First-principles data

paratellurite (O₂Te), (100) face, thickness t = 12.1 Å by DFT-HSE06 => surface energy 0.38 J/m2